First-principles data

epitaxial Al0.25Ga0.75N on GaN(0001) with no misfit strain relaxation, Ga atom (bonded to 3 N at 1.97 to 2.10 Å and 1 Ga at 2.67 Å; 1.8 Å from the defect's centre; 6.4 Å into the GaN from the interface at the Ga face (0001) of GaN) at an N vacancy (charge -1; 6.2 Å into the GaN from the interface at the N face (000-1) of GaN) in a stack; PBEsol ΔSCF on HSE06 geometries (remark: atoms' shifts narrowly missed their lab check; one small model of the interface; the alloy is an ordered stand-in); shift in the gallium 2p core-electron binding energy from its mean inside the pristine GaN: -0.78 eV; ΔE_init(Ga 2p) relative to the mean binding energy inside defect-free GaN: -0.25 eV; Ga 2p final-state shift vs. the average peak position in the interior of the pristine GaN: -0.53 eV
amorphous SiO2 surface model (OH coverage = 4.1 nm⁻²), band of the Si-O stretch of OH bonded to Si (mixed with the Si-O stretch of O bonded to Hf and Si; one mode per cell) at the reacting site before the step (O)2Hf(NEtMe)2* + H2O → (O)2Hf(NEtMe)(OH)* + HNEtMe (earlier: Hf(NEtMe)4 binds at O-H and loses NEtMe as HNEtMe, then the grafted group loses NEtMe as HNEtMe to another O-H), 1.5 nm² cell; rev-vdW-DF2 (remark: one small patch, and a learned potential made the glass); average interatomic distance in the bonds that stretch: 1.615 Å
amorphous indium zinc oxide with an atomic In:Zn ratio of 2:1, O atom (of those within 4 Å) whose 1s level changes most at an O vacancy holding one H (charge +1); LAK ΔSCF on r2SCAN geometries (remark: not checked against measurements; a learned potential made the glass; some sites aren't minima in HSE06; some sites include a lasting rearrangement of the glass); 1σ spread of the O 1s core-level binding-energy shift over 24 sites: 0.36 eV
PtAl2 [Fm-3m], Ti diffusion via vacancies, on Al's site, paired with a vacancy of Al; RPBE on r2SCAN geometries (remark: the same calculation in r2SCAN missed its lab check); activation energy for diffusion with a frozen-in vacancy concentration: 0.95 eV
Sc substituting for one Zr atom at a depth of 1.1 Å in Si-terminated ZrSi2(021), axes c < a < b; rev-vdW-DF2; vertical offset of Sc above the highest atoms of the clean substrate: -0.97 Å; Δr(Sc) relative to the lattice site: 0.12 Å; shortest d(Sc–Si): 2.73 Å; q_Bader(Sc): 1.39 e; largest shift in a host atom's position: 0.05 Å
bare Mo(110), band of the antisymmetric C-H stretch of CH3 bonded to three Mo (one mode per cell) at the reacting site after the step AlMe2(OiPr) → AlMe(OiPr)* + Me*, 1.1 nm² cell; DFT (PBEsol) (remark: the product may have lower forms); average interatomic distance in the bonds that stretch: 1.138 Å
amorphous Ga-Zn oxide (Ga:Zn = 1:5), O atom (bonded to 1 Ga and 2 Zn at 1.83 to 1.94 Å), defect-free, quenched sample 5; r2SCAN meta-GGA (remark: such values missed their lab check; a learned potential made the glass); ¹⁷O quadrupole coupling constant (C_Q): 3.37 MHz; asymmetry ηQ of the quadrupole coupling tensor: 0.67
interstitial Rh in a-SiCN:H with 21 at.% H, charge +2, Fermi level at mid-gap, mean over cells' lowest sites; PBEsol on r2SCAN geometries (remark: not checked against measurements; the glass is a bond-switching model; the guest binds to a flaw of the glass in some cells; the glass settled further in some cells; charge or spin leaves the guest in some cells); E_sol (ref. bulk Rh): 2.19 eV; solution energy relative to a free Rh atom: -4.49 eV
gaseous CoH(cod)⁻, doublet, anion of: (1,5-cyclooctadiene)hydridocobalt; ωB97X-D3(BJ); ZPVE: 5.005 eV
pristine (110) face of NiAl, ordered monolayer of the carboxylic acid C3H6O2 (R-COOH → RCOO* + ½ H2, R = ethyl), 3.46 molecules per nm², 2 per cell; rev-vdW-DF2 (remark: not checked against measurements); reaction energy per molecule relative to the uncoated surface and gas-phase molecules (negative = favorable): -1.62 eV; areal reaction energy ΔE/A (uncoated surface and gas as reference, ΔE < 0 favorable): -5.6 eV/nm²; Φ_bare: 4.91 eV
bixbyite In2O3, V_In-W_In pair, charge +1, spin 1/2, on the In site with 6 O at a mean 2.18 Å and the In site with 6 O at a mean 2.19 Å, about C1 symmetry, nucleus: O with 4 In at 2.16 to 2.22 Å, 2.66 Å from the atom with the most spin; PBEsol on HSE06 geometries (remark: this charge is never the stable one); isotropic ¹⁷O hyperfine constant A_iso: -2.05 MHz; axial component of the ¹⁷O hyperfine tensor, (A∥ − A_iso)/2: -14.9 MHz; atomic spin population (Voronoi partitioning): 0.092 electrons
a-InGaZnO (In:Ga:Zn = 5:1:3), O atom (bonded to 1 In, 1 Ga and 1 Zn; 2.74 Å from the defect) at an O vacancy holding one H (charge -1; as H on metal; the missing O was bonded to 1 In, 1 Ga and 1 Zn; nearest metals Zn at 1.5 Å, In at 2.1 Å, Ga at 2.5 Å, Zn at 3.3 Å and Zn at 3.4 Å); HSE06 on r2SCAN geometries (remark: such values missed their lab check; a learned potential made the glass; it may ionize in a larger cell; metals trap two of the electrons, and in HSE06 such forms are almost never as stable as charge +1); ¹⁷O quadrupole coupling constant (C_Q): 4.72 MHz
pristine Ru(0001) slab, band of the Ru-C stretch of CH bonded to two C and Ru (mixed with the skeletal bend at CH bonded to two C and Ru; the higher in wavenumber of 2 such; one mode per cell) at the reacting site after the step RuCp2 → Ru(C5H5)* + C5H5*, 1.0 nm² cell; rev-vdW-DF2 (remark: such values missed their lab check in r2SCAN+rVV10; the product may have lower forms); harmonic frequency ω: 383 1/cm
pristine (111) facet of Al, ordered monolayer of the amine C4H11N (R-NH2 → RNH2*, R = butyl), 3.63 molecules per nm², 1 per cell; BEEF-vdW on rev-vdW-DF2 geometries (remark: not checked against measurements; a thicker slab binds a little more weakly); reaction energy per molecule relative to the uncoated surface and gas-phase molecules (negative = favorable): -0.70 eV
amorphous indium zinc oxide with an atomic In:Zn ratio of 1:2, O atom (neighbours Zn at 2.03 Å (which has 4 O), In at 2.09 Å (4 O), In at 2.11 Å (5 O); 2.53 Å from the defect) at an O vacancy holding one H (charge +1; as H on metal; the missing O was bonded to 2 In and 1 Zn; nearest metals Zn at 1.8 Å, In at 2.0 Å, In at 2.3 Å, In at 3.2 Å and Zn at 3.5 Å); HSE06 on r2SCAN geometries (remark: such values missed their lab check; a learned potential made the glass; the sign means little, as η is near 1); ¹⁷O quadrupole coupling constant (C_Q): -5.77 MHz; asymmetry ηQ of the quadrupole coupling tensor: 0.89
unpassivated NiO(100) surface, etch step PF3(g) → F (on 1 Ni) + PF2 (on 1 O), which forms POF2, where the POF2 is held as an anion (PF3 breaking its P-F bond), 1.38 nm² cell; transition-state theory on HSE06-D3(BJ)//r2SCAN+rVV10 (remark: not checked against measurements; no Hubbard U); log10 of the reaction rate per free site (s⁻¹) from the gas at 1 Torr and 25 °C: -3.0; log10 of the reaction rate per free site (s⁻¹) from the gas at 1 Torr and 250 °C: -1.1; log10 of the reaction rate per free site (s⁻¹) from the gas at 1 Torr and 600 °C: 0.1; log10 of the first-order rate constant in s⁻¹ for barrier crossing from an intermediate at 25 °C: -4.2; log10 of the first-order rate constant in s⁻¹ for barrier crossing from an intermediate at 250 °C: 3.5; log10 of the first-order rate constant in s⁻¹ for barrier crossing from an intermediate at 600 °C: 7.5
reaction Rh(MeCp)(chd)* → Rh(cyclo[CH2CHCHCHCHCH])(MeCp)* + H* on Rh(211) precovered with 7.9 O per nm², 1.78 nm² cell, chd: 1,3-cyclohexadiene; rev-vdW-DF2 (remark: this method missed its lab check on clean surfaces' barriers; the layer rearranges into a higher form than its reference, and a lower one may exist; an adsorbate's ring lies on the surface, and has nearly left its metal; the surface itself rearranges); reaction barrier measured from the adsorbed reactant: 1.00 eV
fluorinated rutile GeO2(110), with 5.6 terminal F and 5.6 bridging F per nm², etch step *GeF2 + *O + HF(g) + H2O(g) → *GeF2-F + *O-H + H2O(g) (HF splitting its H-F bond over GeF2 and O, with H2O as the proton's relay), at a site with one Ge that starts bonded to O at 1.84, O at 1.84, O at 1.86, O at 1.86, F at 1.92 and F at 1.92 Å, 1.07 nm² cell; r2SCAN+rVV10 (remark: not checked against measurements; sensitive to the slab's thickness); pre-reaction coadsorption energy of the two molecules (negative values indicate binding): -0.94 eV
2-atom Mg cluster on the Ti(0001) surface, lowest form found, unreacted with the surface; DFT (PBEsol) (remark: the same calculation in r2SCAN+rVV10 missed its lab check; the program warned about an electronic state; the slab's magnetism may be an artefact); energy gain per atom on clustering of isolated adatoms (positive if clustering is favorable): 0.01 eV; reaction energy for cluster(N) → cluster(N−1) + isolated adatom, all adsorbed: 0.02 eV; E_form per atom (vs. bulk metal): -0.43 eV; cluster binding energy per atom with respect to atoms in vacuum (> 0 if bound): 2.15 eV
the reaction Ru(dmbd)(CO)3* → Ru(CO)3* + dmbd* on Al-terminated RuAl(100) precovered with 14.9 Al per nm², 1.61 nm² cell, dmbd: 2,3-dimethylbutadiene; RPBE//rev-vdW-DF2 (remark: the barrier may be far too high, as the path may not begin at the reactant's lowest pose; the layer is metastable; only an estimate, as no saddle converged; further bonds break past the saddle); transition-state energy relative to the gas-phase reactant: 1.13 eV
the aqueous cleavage of the Si-O bond of Si(OH)F2-OSiH3 (a cluster model of SiO2) by water, 6 further explicit waters, in pure water, associative path; r2SCAN-D4/SMD//B3LYP-D4 (remark: this method missed its lab check); activation free energy at 25 °C (largest rise from the reactants or any earlier minimum): 27.2 kJ mol⁻¹; per-bond log10 TST rate (rate in s⁻¹) in water alone at T = 25 °C: 8.0
dissociation of adsorbed CoH(PF3)4 into adsorbed Co(PF3)4 and H on Co/Si-terminated CoSi(100) with 20.5 preadsorbed Co atoms per nm², 1.56 nm² cell; harmonic transition-state theory on optB88-vdW//rev-vdW-DF2 (remark: the same calculation in rev-vdW-DF2 missed its lab check on clean surfaces' barriers; it may split as it lands; may be too fast, as any rise to the separated fragments isn't counted); log10 kf(200 °C) in s⁻¹: 10.4; log10 kf(300 °C) in s⁻¹: 10.8; log10 kf(400 °C) in s⁻¹: 11.1
A-type La2O3, Si_La-F_O pair, charge +1, spin 1/2, on the O site with 6 La at a mean 2.73 Å, about C1 symmetry; PBEsol on HSE06 geometries (remark: this charge is never the stable one; the cell is far too small for this state); integrated spin density summed over all F sites: 0.00 electrons; integrated spin density summed over all La sites: 0.58 electrons; integrated spin density summed over all O sites: 0.41 electrons; integrated spin density summed over all Si sites: 0.00 electrons
initially bare tetragonal SrTiO3(001), TiO2-ended, after replacing 9.9 O per nm² by S, 1.21 nm² cell; r2SCAN+rVV10 (remark: a rebuilt layer, which a real surface needn't reach); HOMO level of the slab's upper half relative to vacuum: -6.66 eV; lowest empty level of the top half of the slab, measured from vacuum: -4.66 eV
a 4-atom Fe cluster on bare Si(100), with buckled dimers (p(2×2)), lowest form found, unreacted with the surface; HSE06+D3(BJ)//r2SCAN+rVV10 (remark: the same calculation in r2SCAN+rVV10 missed its lab check; an atom lies within the surface; may include a change of the surface itself; the lowest form lies wholly beneath the top layer; the intact adatom is only metastable; another search's cluster is lower in this method; rests on an intact structure that is metastable against reacting with the surface); energy gain per atom on clustering of isolated adatoms (positive if clustering is favorable): 0.07 eV
one Au atom on free-standing monolayer 1H-MoS2 with two S vacancies, one in each face and as close as they can be, at 4% biaxial tension; r2SCAN+rVV10 (remark: this method missed its lab check); binding energy at the most stable site, relative to the free atom (positive = bound): 3.82 eV; ETS (through-sheet penetration, free atom = 0): -2.78 eV; lowest-energy-site energy with respect to bulk gold: 0.00 eV; saddle-point energy for Au permeation through the sheet, relative to bulk Au: 1.04 eV; energy of the most strongly bound site measured from the adatom state on the pristine sheet: -2.74 eV; ETS for penetration vs. adatom on the pristine sheet: -1.71 eV
a-InGaZnO (In:Ga:Zn = 5:1:6), O atom (bonded to 2 In and 2 Zn; 2.65 Å from the defect) at an O vacancy with one H 2.7 Å away (charge -1; as H on metal; the missing O was bonded to 1 In and 3 Zn; the metals nearest to the vacant site are Zn at 1.6 Å, Zn at 1.8 Å, In at 2.0 Å, Zn at 2.2 Å and Zn at 3.1 Å); r2SCAN meta-GGA (remark: not checked against measurements; a learned potential made the glass; it may ionize in a larger cell; metals trap two of the electrons, and in HSE06 such forms are almost never as stable as charge +1; without the cell's charged background, about 0.2 eV higher per unit of positive charge; with the core hole its sign may differ); initial-state O 1s binding energy relative to the average for oxygen in the defect-free film: -0.32 eV; change in the atom's initial-state O 1s binding energy on introducing the defect: -0.16 eV
regular La-O bonding site near the all-amorphous interface of La2O3 on SiO2, 0.1 Å into the amorphous SiO2 from interface 1, total charge 0, reaction: La-O + H2O → La-OH + H-O; r2SCAN + harmonic transition-state theory (remark: one path at one site in one model; the bonds that change differ from those named; an end point may not be fully relaxed; only H's modes are counted, with one too many at the saddle; no tunnelling; not checked against measurements); hydrogen-to-deuterium isotope effect on the forward reaction rate at 125 °C: 1.1; hydrogen-to-deuterium isotope effect on the forward reaction rate at 400 °C: 1.0; kr,H/kr,D at 125 °C: 1.0; kr,H/kr,D at 400 °C: 1.0
beta-Si3N4 [P63/m], Hf on Si's site next to Si on N's site, charge 0, spin 1/2, on the N site with 3 Si at a mean 1.74 Å, about C1 symmetry, nucleus: Si with 3 N at 1.74 to 1.76 Å and 1 Si at 2.35 Å, 2.35 Å from the atom with the most spin; HSE06 hybrid DFT (remark: the isotropic part lacks core polarization); ²⁹Si A-tensor principal component of least magnitude: 15.2 MHz; median-magnitude eigenvalue of A(²⁹Si): 16.9 MHz; ²⁹Si principal hyperfine coupling constant of largest magnitude: 20.5 MHz
Ge(100)-(2×1), with one H on each dimer atom, band of the symmetric C-H stretch of CH3 bonded to Si (3 modes per cell) at the reacting site after the step Ge-H* + SiMe3(NMe2) → Ge-SiMe3* + HNMe2, 1.3 nm² cell; rev-vdW-DF2 (remark: not checked against measurements; the product may have lower forms); IR intensity per cell with the field normal to the surface: 7.2 km/mol
HfZrO4 [Pc], V_O-Y_Zr pair, on the O site with 1 Hf + 2 Zr neighbours at a mean 2.11 Å, net spin 0 μB at charge +1 and 1 μB at charge 0; HISS (remark: such values missed their lab check); Franck–Condon shift dFC in charge state +1, from the geometry of charge state 0: 1.25 eV; Huang–Rhys factor S for relaxation in charge state +1 from the geometry of charge state 0: 37; effective phonon energy ħΩ in charge state +1, along the +1/0 configuration coordinate: 29 meV; Franck–Condon shift dFC in charge state 0, from the geometry of charge state +1: 1.28 eV; Huang–Rhys factor S for relaxation in charge state 0 from the geometry of charge state +1: 36; effective phonon energy ħΩ in charge state 0, along the +1/0 configuration coordinate: 30 meV
bixbyite Y2O3, H_i-N_O pair, charge -1, spin 1/2, about C1 symmetry, nucleus: O with 4 Y at 2.21 to 2.28 Å, 4.42 Å from the atom with the most spin; r2SCAN on HSE06 geometries (remark: this charge is never the stable one); CQ(¹⁷O): -0.96 MHz; atomic spin population (Voronoi partitioning): 0.064 electrons